| Compound | Space group | Theory | Remark | Total magnetic moment per atom [Bohr magnetons per atom] |
|---|---|---|---|---|
| rhombohedral Al7Pt2Ho3 | R-3m, #166 | r²SCAN | 4f moments left out | 0.0 |
| full-Heusler InTiNi2 | - | GGA-PBEsol | - | 0.0 |
| orthorhombic Ga8Y3 | Immm, #71 | r²SCAN | - | 0.0 |
| tetragonal PtPd3Ca4 | P4/mmm, #123 | r²SCAN | - | 0.0 |
| monoclinic Al5Zn4Mg6Na5S20 | Pc, #7 | r²SCAN | - | 0.0 |
| cubic PaSb | Pm-3m, #221 | r2SCAN+rVV10 | - | 0.9 |
| trigonal PbGe2O6 | P-31m, #162 | r²SCAN | - | 0.0 |
| tetragonal Ti3P | I-4, #82 | r²SCAN | - | 0.0 |
| monoclinic Tc4N | P2/m, #10 | r²SCAN | - | 0.0 |
| cubic Zr3MgN | Pm-3m, #221 | BEEF-vdW | - | 0.0 |
| WC-type ReC | - | r²SCAN | - | 0.0 |
| rhombohedral ScYO3 | R3c, #161 | r²SCAN | - | 0.0 |
| orthorhombic InHf2MgB4 | Pmm2, #25 | r²SCAN | - | 0.0 |
| PrNi4Ga | Cmmm | r²SCAN | 4f moments left out | 0.0 |
| hexagonal Ni3Ti2Si | P63/mmc, #194 | r²SCAN | - | 0.3 |
| TaOs4Al3 | Im-3m | r²SCAN | - | 0.0 |
| YNi2Si2 | I4/mmm | r²SCAN | - | 0.0 |
| beta-Zn2V2O7 | C2/m | GGA-PBEsol | - | 0.0 |
| tetragonal SnGa2BeP4 | P-42m, #111 | r²SCAN | - | 0.0 |
| orthorhombic NiDyGe2 | Immm, #71 | r²SCAN | 4f moments left out | 0.0 |
| antiperovskite SnCa3O | - | GGA-PBEsol | - | 0.0 |
| Ti2TaGeC2 | P63/mmc | r²SCAN | - | 0.0 |